DFT results

crystal; case; method; remark; result
the reaction H2O2* → 2 OH* on Ir(111) precovered with 9.7 O per nm²; 1.03 nm² cell; RPBE//rev-vdW-DF2; "the layer rearranges into a higher form than its reference, and a lower one may exist; a structure isn't fully relaxed; the search may have missed a lower arrangement of the layer"; reverse activation barrier from the separately adsorbed products 1.80 eV
surface reaction Si₂H₆* → SiH₃SiH₂* + H* over NiSi(111) (Ni/Si termination) at a Me-amd coverage of 1.9 per nm²; 1.54 nm² cell, Me-amd: N,N'-dimethylacetamidinate; r2SCAN+rVV10//rev-vdW-DF2; "the same calculation in rev-vdW-DF2 missed its lab check on clean surfaces' barriers; the layer rearranges into a higher form than its reference, and a lower one may exist; the search may have missed a lower arrangement of the layer; getting through the layer probably has a higher barrier"; "reverse activation barrier from the separately adsorbed products 1.23 eV; apparent activation energy relative to the gas-phase reactant -0.44 eV"
decomposition of surface-bound CH₃OH to surface-bound CH₂OH and H on Rh(111) with 11.9 coadsorbed F atoms per nm²; 1.01 nm² surface supercell; r2SCAN+rVV10//rev-vdW-DF2; "the same calculation in rev-vdW-DF2 missed its lab check on clean surfaces' barriers; includes a transfer of charge that depends on the cell, and is probably overstated; the barrier may be too high, as the path starts above the reactants' lowest state; only an estimate, as no saddle converged; the slab's lower magnetic state isn't used"; reverse activation barrier from the separately adsorbed products 0.97 eV
the reaction NiCl* → Ni* + Cl* on Ni-terminated δ-Ni2Si(100) (axes b < a < c) precovered with 15.3 Si per nm²; 1.05 nm² cell; optB88-vdW//rev-vdW-DF2; "the same calculation in rev-vdW-DF2 missed its lab check on clean surfaces' barriers; the barrier may be far too high, as the path may not begin at the reactant's lowest pose"; "reverse activation barrier from the separately adsorbed products 0.80 eV; change in apparent activation energy relative to the clean surface, both measured from the gas phase 0.24 eV"